r2SCAN predicts that CaMg2Ag2Sn2 (space group R-3m) has a plasma frequency of 4.02 eV, a rms Fermi velocity of 8.02 ×10⁵ m/s, a resistivity times mean free path of 25.1 ×10⁻¹⁶ Ω m², a lowest plasma frequency of 3.64 eV, a highest plasma frequency of 4.20 eV and a resistivity times mean free path along best axis of 22.6 ×10⁻¹⁶ Ω m².
r2SCAN gives Na4PaNp3N8 (space group R-3m) a plasma frequency of 1.38 eV, a rms Fermi velocity of 2.71 ×10⁵ m/s, a resistivity times mean free path of 75.1 ×10⁻¹⁶ Ω m², a lowest plasma frequency of 0.12 eV, a highest plasma frequency of 1.69 eV and a resistivity times mean free path along best axis of 50.3 ×10⁻¹⁶ Ω m².
r2SCAN gives BaPt4Al6 (space group P-6m2) a plasma frequency of 4.52 eV, a rms Fermi velocity of 6.29 ×10⁵ m/s, a resistivity times mean free path of 16.7 ×10⁻¹⁶ Ω m², a lowest plasma frequency of 3.10 eV, a highest plasma frequency of 6.47 eV and a resistivity times mean free path along best axis of 8.83 ×10⁻¹⁶ Ω m².
r2SCAN predicts that Pd8SiTe2 (space group C2/m) has a plasma frequency of 3.53 eV, a rms Fermi velocity of 4.74 ×10⁵ m/s, a resistivity times mean free path of 20.3 ×10⁻¹⁶ Ω m², a lowest plasma frequency of 2.82 eV, a highest plasma frequency of 3.91 eV and a resistivity times mean free path along best axis of 16.1 ×10⁻¹⁶ Ω m².
r2SCAN gives HfZrAs (space group Pnma) a plasma frequency of 2.91 eV, a rms Fermi velocity of 3.05 ×10⁵ m/s, a resistivity times mean free path of 19.0 ×10⁻¹⁶ Ω m², a lowest plasma frequency of 2.28 eV, a highest plasma frequency of 3.59 eV and a resistivity times mean free path along best axis of 12.6 ×10⁻¹⁶ Ω m².
r²SCAN+U gives Cu3Ni4NbO12 (space group Im-3) a plasma frequency of 2.30 eV, a rms Fermi velocity of 2.97 ×10⁵ m/s, a resistivity times mean free path of 29.9 ×10⁻¹⁶ Ω m² and a spin polarisation of current of 100 %.
r2SCAN gives TiTa2Ir3 (space group Cmmm) a plasma frequency of 5.57 eV, a rms Fermi velocity of 5.28 ×10⁵ m/s, a resistivity times mean free path of 9.26 ×10⁻¹⁶ Ω m², a lowest plasma frequency of 4.29 eV, a highest plasma frequency of 6.15 eV and a resistivity times mean free path along best axis of 7.65 ×10⁻¹⁶ Ω m².
r2SCAN gives La2Zr3Si4 (space group P21/c) a plasma frequency of 1.93 eV, a rms Fermi velocity of 2.13 ×10⁵ m/s, a resistivity times mean free path of 30.4 ×10⁻¹⁶ Ω m², a lowest plasma frequency of 1.84 eV, a highest plasma frequency of 2.02 eV and a resistivity times mean free path along best axis of 29.3 ×10⁻¹⁶ Ω m².
r2SCAN predicts that Sr2Pd3CuSi2 (space group P3m1) has a plasma frequency of 5.81 eV, a rms Fermi velocity of 7.94 ×10⁵ m/s, a resistivity times mean free path of 12.7 ×10⁻¹⁶ Ω m², a lowest plasma frequency of 1.38 eV, a highest plasma frequency of 7.05 eV and a resistivity times mean free path along best axis of 8.72 ×10⁻¹⁶ Ω m².
r2SCAN predicts that Pu3GeC (space group P6_3/mmc) has a plasma frequency of 1.27 eV, a rms Fermi velocity of 1.18 ×10⁵ m/s, a resistivity times mean free path of 42.6 ×10⁻¹⁶ Ω m², a lowest plasma frequency of 0.54 eV, a highest plasma frequency of 2.05 eV and a resistivity times mean free path along best axis of 17.6 ×10⁻¹⁶ Ω m².
r2SCAN predicts that Y3CS2 (space group C2/m) has a plasma frequency of 4.06 eV, a rms Fermi velocity of 6.96 ×10⁵ m/s, a resistivity times mean free path of 21.4 ×10⁻¹⁶ Ω m², a lowest plasma frequency of 3.49 eV, a highest plasma frequency of 4.41 eV and a resistivity times mean free path along best axis of 18.6 ×10⁻¹⁶ Ω m².
r²SCAN+rVV10 predicts that K3CrS4 (space group Fmm2) has a plasma frequency of 1.12 eV, a rms Fermi velocity of 1.40 ×10⁵ m/s, a resistivity times mean free path of 59.6 ×10⁻¹⁶ Ω m², a lowest plasma frequency of 0.79 eV, a highest plasma frequency of 1.31 eV and a resistivity times mean free path along best axis of 46.2 ×10⁻¹⁶ Ω m².
r2SCAN gives Y3PdAg (space group P-1) a plasma frequency of 2.33 eV, a rms Fermi velocity of 2.50 ×10⁵ m/s, a resistivity times mean free path of 24.2 ×10⁻¹⁶ Ω m², a lowest plasma frequency of 2.07 eV, a highest plasma frequency of 2.59 eV and a resistivity times mean free path along best axis of 20.4 ×10⁻¹⁶ Ω m².
r2SCAN gives pyrite-type rhodium disulfide a plasma frequency of 2.06 eV, a rms Fermi velocity of 2.19 ×10⁵ m/s and a resistivity times mean free path of 28.7 ×10⁻¹⁶ Ω m².
r²SCAN+rVV10 gives (O2)Bi2F7 (space group C2/m) a plasma frequency of 0.82 eV, a rms Fermi velocity of 1.05 ×10⁵ m/s, a resistivity times mean free path of 102 ×10⁻¹⁶ Ω m², a lowest plasma frequency of 0.35 eV, a highest plasma frequency of 1.03 eV and a resistivity times mean free path along best axis of 72.4 ×10⁻¹⁶ Ω m².
r2SCAN predicts that CaAg3Au2 (space group C2/m) has a plasma frequency of 5.02 eV, a rms Fermi velocity of 8.29 ×10⁵ m/s, a resistivity times mean free path of 17.1 ×10⁻¹⁶ Ω m², a lowest plasma frequency of 3.80 eV, a highest plasma frequency of 5.57 eV and a resistivity times mean free path along best axis of 14.4 ×10⁻¹⁶ Ω m².
r2SCAN gives Mg3AuSn (space group Pmma) a plasma frequency of 6.75 eV, a rms Fermi velocity of 10.7 ×10⁵ m/s, a resistivity times mean free path of 12.2 ×10⁻¹⁶ Ω m², a lowest plasma frequency of 5.15 eV, a highest plasma frequency of 8.69 eV and a resistivity times mean free path along best axis of 8.05 ×10⁻¹⁶ Ω m².
r2SCAN predicts that tantalum trialuminide (space group Pmmn) has a plasma frequency of 0.78 eV, a rms Fermi velocity of 2.79 ×10⁵ m/s, a resistivity times mean free path of 261 ×10⁻¹⁶ Ω m², a lowest plasma frequency of 0.59 eV, a highest plasma frequency of 0.99 eV and a resistivity times mean free path along best axis of 166 ×10⁻¹⁶ Ω m².
r2SCAN predicts that Hf2MnB2 (space group P4/mbm) has a plasma frequency of 3.29 eV, a rms Fermi velocity of 4.23 ×10⁵ m/s, a resistivity times mean free path of 20.0 ×10⁻¹⁶ Ω m², a lowest plasma frequency of 2.43 eV, a highest plasma frequency of 4.55 eV and a resistivity times mean free path along best axis of 10.3 ×10⁻¹⁶ Ω m².
r2SCAN gives Zr2Ta3Rh (space group P6_3/mmc) a plasma frequency of 3.36 eV, a rms Fermi velocity of 3.85 ×10⁵ m/s, a resistivity times mean free path of 17.7 ×10⁻¹⁶ Ω m², a lowest plasma frequency of 3.11 eV, a highest plasma frequency of 3.80 eV and a resistivity times mean free path along best axis of 13.9 ×10⁻¹⁶ Ω m².
r2SCAN gives CaPt3P (space group I4mm) a plasma frequency of 3.86 eV, a rms Fermi velocity of 3.84 ×10⁵ m/s, a resistivity times mean free path of 13.5 ×10⁻¹⁶ Ω m², a lowest plasma frequency of 3.45 eV, a highest plasma frequency of 4.58 eV and a resistivity times mean free path along best axis of 9.55 ×10⁻¹⁶ Ω m².
r2SCAN gives Ni15GaAl4 (space group P4/mmm) a plasma frequency of 3.99 eV, a rms Fermi velocity of 3.69 ×10⁵ m/s, a resistivity times mean free path of 12.8 ×10⁻¹⁶ Ω m², a lowest plasma frequency of 3.71 eV, a highest plasma frequency of 4.12 eV and a resistivity times mean free path along best axis of 12.1 ×10⁻¹⁶ Ω m².
r2SCAN predicts that HfMnPt6 (space group P4/mmm) has a plasma frequency of 4.60 eV, a rms Fermi velocity of 4.33 ×10⁵ m/s, a resistivity times mean free path of 11.4 ×10⁻¹⁶ Ω m², a lowest plasma frequency of 4.07 eV, a highest plasma frequency of 4.84 eV and a resistivity times mean free path along best axis of 10.5 ×10⁻¹⁶ Ω m².
r2SCAN gives CaNiZn (space group C2/m) a plasma frequency of 4.57 eV, a rms Fermi velocity of 5.42 ×10⁵ m/s, a resistivity times mean free path of 13.5 ×10⁻¹⁶ Ω m², a lowest plasma frequency of 3.07 eV, a highest plasma frequency of 5.34 eV and a resistivity times mean free path along best axis of 9.92 ×10⁻¹⁶ Ω m².